We ran PET-MAD-S 1.6 (machine-learned potential) on the Na2CsH2F (010) surface (Immm) (6.9 Å film) and found that its surface formation energy is 0.29 J m-2.
When Cr5RbS8 (C2/m) is calculated with SOGGA11, the magnetic moment per atom is 1.07 μ_B/atom.
We ran DFT (PBEsol) on the ErH3O3 (0001) surface (P63/m) (3.5 Å film) (remark: not the ground state) and found that its conduction band minimum below the vacuum level is 3.70 eV.
We ran hybrid DFT (HSE06) on the FeLa3C3 (001) surface (Cmcm) (8.2 Å film) (remark: doubtful) and found that its WF is 3.02 eV.